First-principles data

HfO₂ (polar orthorhombic Pca2₁) doped with Ca on 3.12% of the cation sublattice and charge-balanced by vacancies on 1.56% of O sites, clamped to the polar phase's (111) plane at +3% biaxial strain, in its own lowest orientation, one quasi-random Hf31CaO63 cell by r²SCAN+rVV10 -> mean Bader charge of Ca 1.58 e, mean Bader charge of Hf 2.73 e, mean Bader charge of O -1.37 e